Simulation summary

formula; symmetry; system; theory; ΔE_sub [eV]
Sc4BBr3Cl2; No. 2; Se(Br) (site 1 of 2), 1 in 9; MACE-MPA-0 (machine-learned potential); 0.30
AuCuSn2 intermetallic; No. 2; As(Sn) (site 3 of 3), 1 in 12; DFT-PBEsol; 0.53
Sc5SiS5; C2/m; Lu substituting for Sc (site 1 of 3), 1 in 20; DFT (r2SCAN); -0.09
La2Sc intermetallic; No. 155; K(La) (next to 6 La and 6 Sc), 1 in 16; DFT (r2SCAN); 1.69